Calculated properties

crystal & space group & system & theory & result \\
\hline
ordered MgSe0.5Te0.5 & P4/mmm & - & LAK & electron effective mass 0.25 m_e \\
YAlO3 & P3m1 & -2% biaxial strain in the (0001) plane & PBEsol & energy relative to the unstrained cell 9.124 meV/atom; mean in-plane stress, positive in tension -6.217 GPa \\